PBEsol on HSE06 geometries predicts that a manganese-for-gallium substitution neighboring beryllium in an interstitial position in GaN (charge +1, spin 5/2, about Cs symmetry, nucleus: Ga with 4 N at 1.91 to 1.96 Å, 3.18 Å from the atom with the most spin, mean of 2 alike) has a CQ(⁶⁹Ga) of 9.22 MHz and a spin-up minus spin-down electron count in the atom's Voronoi cell of 0.013 electrons.